crystal & system & method & remark & ¹⁷O quadrupole coupling constant (C_Q) [MHz] & electric field gradient asymmetry parameter \\
\hline
a-InGaZnO4 & O atom (bonded to 2 In, 1 Ga and 1 Zn; 2.95 Å from the defect) at an O vacancy holding one H (charge -1; as H on metal; the missing O was bonded to 3 In and 1 Ga; nearest metals In at 2.1 Å, In at 2.3 Å, Ga at 2.4 Å, In at 2.6 Å and Ga at 3.7 Å) & DFT (r2SCAN) & such values missed their lab check; a learned potential made the glass; metals trap two of the electrons, and in HSE06 such forms are almost never as stable as charge +1 & 3.78 & 0.74 \\